When BaAl4S7 (P1) is calculated with HSE06, the a-axis length is 5.915 Å, the cell parameter along the b axis is 6.260 Å and the length of lattice vector c is 14.98 Å.
When LiAgMn2Zr2S8 (Imm2) is calculated with r2SCAN (remark: not the ground state), the average distance from Ag to its 4 nearest neighbors is 2.476 Å.
When the (010) surface of Ga3Al2PAs4 (Cm) (4.0 Å film) is calculated with r2SCAN, the E_vac − E_CBM is 3.60 eV.
We ran rSCAN on Pb substituting for Sc in ScGa2AlN4 (Pm) (1 in 4) (remark: doubtful: it includes the strain energy of another functional's geometry) and found that its substitutional energy is 6.35 eV.
We ran r2SCAN on Ag substituting for In in YInO3 (Pnma) (1 in 8) and found that its theoretical E_LUMO − E_HOMO is 0.777 eV.
When a (100) slab of ordered In0.2Ga0.6Al0.2P (Imm2) (thickness t = 7.8 Å) is calculated with HSE06, the E_vac − E_CBM is 4.00 eV.
When a S dopant on an O site (S_O) (next to 2 Sc, 1 V and 1 Zn) in ScZnVO4 (Imma) (1/16 substitution) is calculated with BEEF-vdW, the spin polarization around the Fermi energy is 99.36 %, the net spin magnetic moment per cell is 7.999 μ_B and the largest single-site spin moment (m_max) is 1.844 μ_B.
When a neutral Si vacancy (site 2 of 3) in Ca2Rh3AlSi4 (P-4m2) (30-atom cell, from the pure elements) is calculated with PBEsol, the defect formation energy is 1.88 eV.
When a Be dopant on an Al site (Be_Al) (site 2 of 2) in D022 niobium trialuminide (1/27 substitution) is calculated with HSE06 (remark: doubtful: it includes the strain energy of another functional's geometry), the substitutional energy is 0.90 eV.
We ran r2SCAN on a S dopant on a Se site (S_Se) (site 2 of 4) in wurtz-kesterite Li2ZnSnSe4 (1/16 substitution) and found that its substitutional energy is -0.22 eV.
When a (100) slab of ScCo4Sb2 (P42/mnm) (thickness t = 3.6 Å) is calculated with BEEF-vdW, the mean density of states in a window of roughly ±0.2 eV centred on EF is 1.285 states/eV per atom, the spin polarization around the Fermi energy is -59.03 % and the largest single-site spin moment (m_max) is 1.855 μ_B.
We ran TASK on a 2D sheet of LiTlCl4 (C2/m) (1L nanosheet) and found that its ionization potential (IP) is 8.68 eV.